Calculated properties

monoclinic ZrO2 (P21/c), Cl on O's site next to F on O's site, charge -1, spin 1/2, on the O site with 3 Zr at a mean 2.09 Å and the O site with 3 Zr at a mean 2.09 Å, about C1 symmetry, nucleus: Cl with 4 Zr at 2.41 to 3.04 Å, 1 F at 2.64 Å and 3 O at 2.64 to 2.76 Å, part of the defect, 2.49 Å from the atom with the most spin by hybrid DFT (HSE06) (remark: this charge is never the stable one; the isotropic part lacks core polarization; in a test radical the isotropic part was over 25% off the all-electron value) => principal ³⁵Cl hyperfine value (smallest in size) 0.28 MHz, principal ³⁵Cl hyperfine value (middle in size) -0.88 MHz, principal ³⁵Cl hyperfine value (largest in size) -1.72 MHz